{"compound": "KTe (11-20)", "space_group": "P63/mmc", "system": "11.1 Å slab", "method": "N12", "remark": "doubtful: it includes the strain energy of another functional's geometry", "surface energy [J/m²]": 0.19}
{"compound": "Sn2SrTe3 (110)", "space_group": "Pmc21", "system": "4.0 Å slab", "method": "DFT (r2SCAN)", "electron affinity [eV]": 3.50}